Simulation summary

Within HSE06 hybrid DFT, the point defect Co_Al in D0c Pt3Al (1 in 8) (remark: doubtful: the run may have ended in a false, metastable or unconverged electronic or spin state) is found to have an electronic DOS in a window of about ±0.4 eV centered on the Fermi energy of 0.426 states/eV per atom and a DOS spin polarization near E_F of -5.54 %.
A (11-20)-oriented surface of CsYSnCl6 (space group P312) (10.8 Å film) was studied in DFT (PBEsol), where its electron affinity equals 2.7 eV.
Within HSEsol, a (11-20)-oriented surface of Sr2PdCuAs2 (space group P-6m2) (8.4 Å film) is found to have an electronic DOS in a window of about ±0.2 eV centered on the Fermi energy of 0.262 states/eV per atom.
A neutral Ta vacancy in TaNb6 (space group I4/mmm) (35-atom cell) was studied in DFT (PBEsol), where its electronic DOS in a window of about ±0.4 eV centered on the Fermi energy equals 1.341 states/eV per atom.
TaMo7Ga4C4 (space group C2/m) (close pair) was studied in HSE12s (remark: doubtful: it includes the strain energy of another functional's geometry), where its pair interaction energy (negative = attractive) equals -0.016 eV.
Ge substituting for Al (next to 3 Cu and 3 Pt) in Pt2NiCuAl6 (space group P3m1) (1 in 24) was studied in r²SCAN+SOC, where its substitution energy E_sub equals 1.5 eV.
Within GW (G0W0 from r²SCAN), vanadium substituting for Se (site 2 of 2) in β-SeO2 (1 in 8) is found to have a calculated widest DOS gap near the Fermi level E_F of 3.307 eV and a calculated gap between the highest occupied and lowest unoccupied levels of 3.307 eV.
Within DFT (PBEsol), the point defect As_N in Hf4TiCN4 (space group I4/m) (1 in 16) is found to have an electronic DOS in a window of about ±0.4 eV centered on the Fermi energy of 0.318 states/eV per atom.
Within MACE-MPA-0+D3(BJ) (machine-learned potential), the neutral point defect V_O (5-fold site) in Ba6HfO8 (space group Fm-3m) (30-atom cell, from the pure elements) is found to have a ΔE_f of 5.2 eV.
TaTi2SnSe8 (space group P3m1) was studied in r²SCAN+D3(BJ), where its formation enthalpy equals -1.0 eV per atom.
Within HSE06 hybrid DFT, a (010)-oriented surface of Pd3Cu2In (space group Cmmm) (18.5 Å film) (remark: doubtful: it includes the strain energy of another functional's geometry) is found to have a specific surface energy of 1.2 J/m^2.
Within r²SCAN+rVV10, Be substituting for Fe in LiLa2FeO6 (space group R-3) (1 in 4) (remark: not the ground state; doubtful: the cell isn't fully relaxed) is found to have a substitution energy E_sub of 3.1 eV.